formula	system	functional	remark	ΔE_elec of reaction [eV]	reaction free energy ΔG(T = 200 °C, p_i = 1 bar for each gas) [eV]	reaction free energy ΔG(T = 300 °C, p_i = 1 bar for each gas) [eV]	reaction free energy ΔG(T = 400 °C, p_i = 1 bar for each gas) [eV]
deposition of solid Pt by Pt(CH3)2(CO)2(g) + O2(g) → Pt(s) + 4 CO(g) + 3 H2(g)	-	optB88-vdW//rev-vdW-DF2	this method missed its lab check, putting depositions too far uphill	-0.31	-4.04	-4.67	-5.30
overall reaction TiF4(g) + 16/3 SiH4(g) -> TiSi2(s) + 1/3 SiHF3(g) + 3 SiH3F(g) + 6 H2(g)	-	optB88-vdW//rev-vdW-DF2	this method missed its lab check, putting depositions too far uphill	-0.55	-2.13	-2.44	-2.76
reaction Sc(Me-amd)3(g) + 13/2 Si2Cl6(g) → ScSi(s) + 12 SiCl2(g) + 3 C2H2(g) + 6 HCN(g) + 15 HCl(g)	Me-amd: N,N'-dimethylacetamidinate	RPBE//rev-vdW-DF2	this method missed its lab check, putting depositions too far uphill	43.35	19.16	14.77	10.40
the reaction Ti(CH3CH(CH3)O)4(g) + (CH3)2NNH2(g) → TiN(s) + 3 CH3C(CH3)O(g) + CH3CH2CH3(g) + HN(CH3)2(g) + 1/2 H2(g) + H2O(g)	-	RPBE//rev-vdW-DF2	this method missed its lab check, putting depositions too far uphill	0.43	-3.46	-4.17	-4.88